Computed values

| Crystal | Space group | System | Functional | Remark | Result |
|---|---|---|---|---|---|
| NH3-adsorbed hydroxylated bixbyite In2O3 (111) surface, 3.4 bridging OH groups/nm² | - | adsorbed as the whole molecule, 0.56 per square nanometre | HSE06-D3//r2SCAN+rVV10 | not checked against measurements | Ead (negative values indicate attraction to the surface) -1.10 eV |
| Al(CH3)Cl2(ads) → Al(CH3)Cl(ads) + Cl(ads) on the Mo(111) surface | - | - | r2SCAN+rVV10//rev-vdW-DF2 | the same calculation in rev-vdW-DF2 missed its lab check | transition-state energy relative to the adsorbed reactant 0.26 eV; saddle-point energy with respect to the gaseous reactant -3.76 eV |
| Fd-3m Ge_(1−x)Sn_x with x = 1.85% (8.1×10²⁰ substitutional Sn atoms per cm³) | - | neutral dopants on a regular lattice, r2SCAN cell of the dopant-free crystal, SOC off, L valley used for the CBM | LAK on r2SCAN geometries | not checked against measurements | host-core-aligned shift of the valence band maximum (VBM) with doping 0.033 eV; Bloch spectral weight of the VB edge 99 %; Sn character at the top of the valence band 3.5 %; CBM energy of the doped crystal relative to the pristine CBM, after alignment at the host cores 0.022 eV; spectral weight retained by the conduction band edge 98 %; Sn share of the CB edge 1.1 % |
| Cl at an interstitial site in amorphous In-Zn oxide (In:Zn = 1:2 at. ratio) | - | at a site where it rests at charge -1 as a chloride ion, with Cl bonded to Zn at 2.30 Å, Zn at 2.43 Å, Zn at 2.46 Å, In at 2.92 Å, Fermi level at the conduction band minimum, against ½Cl2 | hybrid DFT (HSE06) | a learned potential made the glass; not checked against measurements; one site in one model; includes a lasting rearrangement of the glass | ΔEf (charge -1) -0.38 eV |
| monoclinic La6Ge3I5 | C2/m | r2SCAN-optimized geometry with lattice parameters b < c < a | r2SCAN + Boltzmann transport with a constant mean free path | this method missed its lab check; without dispersion, so weakly bound layers or chains may lie too far apart; so anisotropic that a polycrystal's value can lie far from the mean | ordinary ⟨RH⟩ (295 K, B → 0, orientation average) -24.3 ×10⁻¹⁰ m³/C |
| cubic zinc-blende Al0.75Sc0.25N with Si substituted on 12.5% of the cation sites and 4.17% of the cation sites left vacant for charge compensation | - | fully relaxed, single Al28Sc12Si6N48 SQS | HSE06 on r2SCAN+rVV10 geometries | not checked against measurements | energy difference from the wurtzite phase, E − E_wurtzite 89.7 meV per formula unit |
| Ca-V co-doped wurtzite AlN with 4.17% Ca and 2.08% V on the cation sites | - | zero stress, single Al45Ca2VN48 SQS, homogeneous polarization switching via the nonpolar h-BN-like phase | HSE06 on r2SCAN+rVV10 geometries | - | calculated energy gap (at the transition state) 1.7 eV |
| the reaction cyclo[C(CH(CH3)2)CHCHC(CH2)CHCH]* → cyclo[C(C(CH3)2)CHCHC(CH2)CHCH]* + H* on Ru(0001) | - | - | optB88-vdW//rev-vdW-DF2 | the same calculation in rev-vdW-DF2 missed its lab check | transition-state energy relative to the adsorbed reactant 0.55 eV |